First-principles data

Compound	Symmetry	Case	Theory	Seebeck coefficient at 900 K (doping 1e+18 per cm³) [μV/K]	Seebeck coefficient at 900 K (doping 1e+19 per cm³) [μV/K]	Seebeck coefficient at 900 K (doping 1e+20 per cm³) [μV/K]	Seebeck coefficient at 900 K (doping 1e+21 per cm³) [μV/K]
TmIr3B2	P6/mmm	electrons	HSE06	-17	-17	-17	-17